Simulation summary

At the PBEsol level, the (110) surface of MnPd4Al5 (P4/mmm) (4.3 Å film) shows a WF of 4.80 eV.
According to HSE06, the (111) face of MoZn₃ (Pm-3m) (4.4-Å-thick slab) has a WF of 4.33 eV.
At the PBEsol level, a thin film exposing the (110) face of LuCd (with a thickness of about 13 Å) shows a WF of 3.90 eV.
At the HSE12 level, the (010) face of V₄NiGa (Cmmm) (12.4-Å-thick slab) shows a WF of 4.55 eV.
According to MS1, a thin film exposing the (010) face of InAuZrTe₃ (approximately 8 Å thick, indexed in the unit cell of the ordered structure) has a WF of 3.99 eV.
According to PBEsol, the (100) face of RuCo₂CuAl₄ (I4/mmm) (7.9-Å-thick slab) has a WF of 4.88 eV.
According to HSE06, the (101) face of La₂Sb (P4/nmm) (4.1-Å-thick slab) has a WF of 2.67 eV.
At the r2SCAN+D3(BJ) level, a sheet of Nb2MoSe6 (C2/m) (1 layer) shows a WF of 5.42 eV.
According to r2SCAN+SOC, the (101) face of Sr₂Cu (I4/mcm) (10.3-Å-thick slab) has a WF of 2.53 eV.
At the r²SCAN level, the (0001) surface of Nb4W3 (R-3m) (13.0 Å film) shows a WF of 4.15 eV.
At the rVV10 level, a nanosheet of HfZr₂TiTe₈ (P2/m) (layer count 2) shows a WF of 5.01 eV.
According to r2SCAN+SOC, the (101) face of V₆Ga₂C (I4/mmm) (4.4-Å-thick slab) has a WF of 4.20 eV.
At the PBEsol level, the (10-10) face of V₃W₃Ge₂ (R32) (5.9-Å-thick slab) shows a WF of 4.32 eV.
At the HSE06 level, the (010) surface of IrN2 (P21/c) (9.8 Å film) (remark: doubtful: the k-mesh, or the interpolation on it, may be too coarse) shows a WF of 4.83 eV.
According to PBEsol, the (10-11) face of Pt₃Zn₂ (R-3m) (7.3-Å-thick slab) has a WF of 4.99 eV.
At the r2SCAN+rVV10 level, the (100) face of MgTi₂Ga₂ (P4/mbm) (10.4-Å-thick slab) shows a WF of 3.83 eV.